Computed values

[PBEsol+DMFT] Rh5Fe [P4/mmm], at 10 GPa (remark: not the ground state): largest lasting moment of a d shell in the paramagnet = 1.721 μB, largest instantaneous moment of a d shell = 2.396 μB, mass enhancement of the quasiparticles = 2.058
[PBEsol+DMFT] Zr6NiIn2 [P-62m]: largest lasting moment of a d shell in the paramagnet = 0.042 μB, largest instantaneous moment of a d shell = 1.075 μB, mass enhancement of the quasiparticles = 1.012